[r²SCAN+rVV10] Pbcn-phase Hf0.5Zr0.5O2 with Al and Ta substituting 6.25% and 6.25% of the cations, respectively, in-plane cell vectors of the polar phase's (001) plane scaled by 0% biaxial strain, own orientation of lowest energy, one special quasi-random Hf14Zr14Al2Ta2O64 cell: effective coordination number around Ta = 5.8, average bond length l_av of Ta = 1.992 angstrom, effective coordination number around O = 2.9, average bond length l_av of O = 2.081 angstrom